DFT results

According to DFT-r2SCAN, an O atom (bonded to 1 In, 1 Ga and 1 Zn; 3.24 Å from the defect) at an O vacancy holding one H (charge -1; as H on metal; the missing O was bonded to 2 Ga and 1 Zn; nearest metals Ga at 1.9 Å, Zn at 2.5 Å, Ga at 2.9 Å, Ga at 3.1 Å and In at 3.6 Å) in amorphous-phase InGaZnO4 (remark: not checked against measurements; a learned potential made the glass; metals trap two of the electrons, and in HSE06 such forms are almost never as stable as charge +1; includes a lasting rearrangement of the glass; without the cell's charged background, about 0.2 eV higher per unit of positive charge; with the core hole its sign may differ) has a ΔEB(O 1s, initial state) with respect to the pristine-film O average of 0.17 eV and an O 1s binding energy shift without final-state effects, relative to the same atom in the absence of the defect of -0.04 eV.